crystal; symmetry; theory; remark; maximum zone-center phonon frequency (no LO-TO splitting) [cm⁻¹]
La4Y4SnGe3S2; Amm2; MACE-MPA-0 (machine-learned potential); without LO-TO splitting; 435